Formula  System  Functional  Remark  Zn 1s XPS binding energy shift (initial-state approximation) referenced to the mean of all Zn sites in the defect-free film [eV]  Initial-state Zn 1s core-level binding energy shift relative to the same atom in the defect-free structure [eV]
non-crystalline InGaZnO4  Zn atom (bonded to 4 O; 3.43 Å from the defect) at interstitial H (charge -1; as a hydroxyl; nearest metals Zn at 2.6 Å, Zn at 2.7 Å, In at 2.7 Å, Ga at 3.1 Å and Ga at 3.3 Å)  r2SCAN  not checked against measurements; a learned potential made the glass; metals trap two of the electrons, and in HSE06 such forms are almost never as stable as charge +1; includes a lasting rearrangement of the glass; without the cell's charged background, about 0.2 eV higher per unit of positive charge; with the core hole its sign may differ  -0.26  0.15